formula	symmetry	method	result
YFe3Ga2	P6/mmm	r²SCAN	mean Bader charge (Y) 1.63 e; mean Bader charge (Fe) -0.24 e; mean Bader charge (Ga) -0.46 e
Ni$_{3}$GeS	Pmc2$_{1}$, orthorhombic	HSE06	calculated band gap 0.00 eV
cesium protactinium tungsten oxide Cs$_{2}$PaW$_{3}$O$_{12}$	R-3m, rhombohedral	r²SCAN	absorption of a small sphere in water (400 to 700 nm) 0.38 μm²/μm³; absorption of a small sphere in water (700 to 1350 nm) 1.4 μm²/μm³
ordered Mg$_{1.5}$Zn$_{3.5}$Pd	R-3m, rhombohedral	r²SCAN	nearest neighbours (Zn–Zn) 2.53 Å; nearest neighbours (Pd–Zn) 2.59 Å; nearest neighbours (Mg–Pd) 2.95 Å; nearest neighbours (Mg–Zn) 2.99 Å
Fe3Si	Fm-3m	r²SCAN	log moment slope with log volume 1.13; hydrostatic bulk modulus 184 GPa
palladium zirconium telluride Pd$_{2}$ZrTe$_{4}$	Cmcm, orthorhombic	r²SCAN	width of hyperbolic range 0.00 eV; mean interband ε2 from 800 to 2500 nm 46
C$_{12}$H$_{10}$CoN$_{4}$O$_{6}$V$_{2}$	P-1, triclinic	r²SCAN+rVV10	elastic constant (C45) -13.8 GPa; elastic constant (C46) 4.9 GPa; elastic constant (C56) -6.6 GPa
Mg$_{3}$PtAu$_{2}$ intermetallic	P4/mmm, tetragonal	r²SCAN	elastic constant (C11) 115 GPa; elastic constant (C12) 100 GPa; elastic constant (C13) 94.0 GPa; elastic constant (C33) 121 GPa; elastic constant (C44) 64.5 GPa; elastic constant (C66) 61.3 GPa